First-principles data

Ba2LaSbO6 in R-3, -1% biaxial strain in the (0001) plane
functional: DFT-LDA
theoretical smallest direct gap: 4.118 eV

BaCoSeSO8 in Cm, monoclinic, parallel spins
functional: DFT (r2SCAN)
highest spin magnetic moment among all atomic sites: 2.702 μ_B

BaPbSn2O6 in R32, rhombohedral
functional: DFT (PBEsol)
ΔE_f: -1.9 eV atom⁻¹

U2Mn3Si in P63/mmc, hexagonal
functional: DFT (PBEsol)
remark: doubtful
electronic density of states near the Fermi level (within about 0.4 eV): 1.569 states/eV per atom
spin polarization ratio near the Fermi energy: -2.63 %
highest spin magnetic moment among all atomic sites: 1.184 μ_B

Hf5Zn3 in P4/mmm, tetragonal
functional: DFT (r2SCAN)
a: 3.228 Å
unit-cell edge length c: 14.55 Å
ρ: 11.92 g cm⁻³
⟨d_NN⟩: 2.872 Å

RuGe2 in P4/mmm, tetragonal
functional: DFT (r2SCAN)
ρ: 8.464 g cm⁻³
⟨d_NN⟩: 2.505 Å
a: 2.968 Å
unit-cell edge length c: 5.486 Å
Ge-site bond length averaged over the 5 nearest neighbours: 2.562 Å

CdMg4SeTe4 in Imm2
functional: DFT (PBEsol)
remark: without LO-TO splitting
highest phonon wavenumber at q = 0 (without LO–TO splitting): 279 cm^-1

SnHg2Zn3S6 in C2, monoclinic
functional: DFT-LDA
electronic density of states near the Fermi level (within about 0.4 eV): 0.138 states/eV per atom